Simulation summary

According to r²SCAN with semicore states, an O atom (bonded to 1 In and 2 Ga at 1.90 to 2.11 Å) in melt-quenched amorphous InGaZnO₄ (quench rate 3 K/ps) (quenched structure 1, no defects) (remark: such values missed their lab check; a learned potential made the glass) has a NQCC C_Q for ¹⁷O of 4.06 MHz.